ZnGeF₆ (R-3); r²SCAN; shear modulus of elasticity 34.9 GPa; E 79.0 GPa; negative ratio of transverse to axial strain 0.13; volumetric mass density 4.44 g/cm^3; bulk modulus (K) 30.9 GPa; A^U 2.5